DFT results

With r2SCAN, we obtain for orthorhombic CaMnN3 [Cmcm] an interband imaginary permittivity ε″ at 3 eV of 8.9 and an interband imaginary permittivity ε″ at 5 eV of 3.7. With r2SCAN, we obtain for orthorhombic YZr2Pb [Cmcm] an interband imaginary permittivity ε″ at 3 eV of 14 and an interband imaginary permittivity ε″ at 5 eV of 10. Calculations on tetragonal Sc4Mg [I4/m] with r2SCAN yield an interband imaginary permittivity ε″ at 0.5 eV of 68, an interband imaginary permittivity ε″ at 0.75 eV of 44, an interband imaginary permittivity ε″ at 1 eV of 30, an interband imaginary permittivity ε″ at 1.25 eV of 24, an interband imaginary permittivity ε″ at 1.5 eV of 18 and an interband imaginary permittivity ε″ at 2 eV of 12. With r2SCAN, we obtain for orthorhombic HfZr2Ir2In3 [Amm2] an interband imaginary permittivity ε″ at 3 eV of 15 and an interband imaginary permittivity ε″ at 5 eV of 12. Calculations on SrCaPd2Al4 [Amm2] with r2SCAN yield an interband imaginary permittivity ε″ at 0.5 eV of 48, an interband imaginary permittivity ε″ at 0.75 eV of 53, an interband imaginary permittivity ε″ at 1 eV of 28, an interband imaginary permittivity ε″ at 1.25 eV of 17, an interband imaginary permittivity ε″ at 1.5 eV of 13 and an interband imaginary permittivity ε″ at 2 eV of 9.9. Calculations on SrAu4Zn6 [P-6m2] with r2SCAN yield an interband imaginary permittivity ε″ at 0.5 eV of 121, an interband imaginary permittivity ε″ at 0.75 eV of 71, an interband imaginary permittivity ε″ at 1 eV of 51, an interband imaginary permittivity ε″ at 1.25 eV of 40, an interband imaginary permittivity ε″ at 1.5 eV of 27 and an interband imaginary permittivity ε″ at 2 eV of 14. With r2SCAN, we obtain for RhPt14Sb [Cmmm] an interband imaginary permittivity ε″ at 0.5 eV of 133, an interband imaginary permittivity ε″ at 0.75 eV of 70, an interband imaginary permittivity ε″ at 1 eV of 46, an interband imaginary permittivity ε″ at 1.25 eV of 34, an interband imaginary permittivity ε″ at 1.5 eV of 28 and an interband imaginary permittivity ε″ at 2 eV of 19. With r2SCAN, we obtain for CaHfPt [P4/nmm] an interband imaginary permittivity ε″ at 0.5 eV of 32, an interband imaginary permittivity ε″ at 0.75 eV of 19, an interband imaginary permittivity ε″ at 1 eV of 13, an interband imaginary permittivity ε″ at 1.25 eV of 9.7, an interband imaginary permittivity ε″ at 1.5 eV of 7.0 and an interband imaginary permittivity ε″ at 2 eV of 18. Calculations on tetragonal Nb4Ir5In [P4/mmm] with r2SCAN yield an interband imaginary permittivity ε″ at 3 eV of 22 and an interband imaginary permittivity ε″ at 5 eV of 14. With r2SCAN, we obtain for cubic MgIrCuIn [F-43m] an interband imaginary permittivity ε″ at 3 eV of 13 and an interband imaginary permittivity ε″ at 5 eV of 6.6. With r2SCAN, we obtain for trigonal Sc3Au4Zn2In2 [P-3m1] an interband imaginary permittivity ε″ at 0.5 eV of 72, an interband imaginary permittivity ε″ at 0.75 eV of 47, an interband imaginary permittivity ε″ at 1 eV of 40, an interband imaginary permittivity ε″ at 1.25 eV of 33, an interband imaginary permittivity ε″ at 1.5 eV of 26 and an interband imaginary permittivity ε″ at 2 eV of 14. With r2SCAN, we obtain for tetragonal YSc2Ag3 [P4/mmm] an interband imaginary permittivity ε″ at 0.5 eV of 84, an interband imaginary permittivity ε″ at 0.75 eV of 34, an interband imaginary permittivity ε″ at 1 eV of 14, an interband imaginary permittivity ε″ at 1.25 eV of 9.5, an interband imaginary permittivity ε″ at 1.5 eV of 7.4 and an interband imaginary permittivity ε″ at 2 eV of 6.4.